{"compound": "nitrided SiO2 layer on (11-20)-oriented 4H-SiC", "system": "Si atom (bonded to 1 H at 1.48 Å, 1 N at 1.81 Å and 2 C at 1.82 to 1.92 Å; 5.7 Å from the defect's centre; 0.7 Å into the 4H-SiC from the interface) at interstitial H (charge -1; 2.4 Å into the amorphous SiO2 from the interface) in a stack", "method": "r2SCAN ΔSCF on HSE06 geometries", "remark": "atoms' shifts narrowly missed their lab check; one small model of the interface; the frozen core made Si's shifts 12% too large in test molecules", "Si 2p CLS vs. the mean BE inside defect-free 4H-SiC [eV]": -0.50}
{"compound": "(001)-oriented monoclinic HfO2 on amorphous SiO2", "system": "Si atom (bonded to 4 O at 1.59 to 1.67 Å; 2.3 Å from the defect's centre; 0.9 Å into the amorphous SiO2 from the interface) at interstitial H (charge +1; 1.7 Å into the amorphous SiO2 from the interface) in a stack", "method": "PBEsol ΔSCF on HSE06 geometries", "remark": "atoms' shifts narrowly missed their lab check; one small model of the interface; the frozen core made Si's shifts 12% too large in test molecules", "Si 2p core-level shift relative to the same atom in the defect-free structure [eV]": 1.08, "Si 2p initial-state shift referenced to the same atom without the defect [eV]": 0.99, "final-state (screening) contribution to the Si 2p binding energy shift relative to the same atom in the defect-free structure [eV]": 0.09}